Compound, Space group, expt., Functional, Result
La3AgAu, Cmcm, -, r2SCAN, D_calc 8.229 g/cc; avg. NN distance rNN 3.225 Å; unit-cell parameter a 5.400 Å; lattice constant b 20.04 Å; c-axis length 5.383 Å; mean Au–neighbor distance (8 nearest neighbors) 3.274 Å
K₂HgSnTe₄, #121, "a = 8.58, c = 7.358 Å (tetragonal, single crystal)", r2SCAN, D_calc 5.353 g/cc; avg. NN distance rNN 3.020 Å; unit-cell parameter a 8.710 Å; c-axis length 7.424 Å; mean K–neighbor distance (10 nearest neighbors) 3.713 Å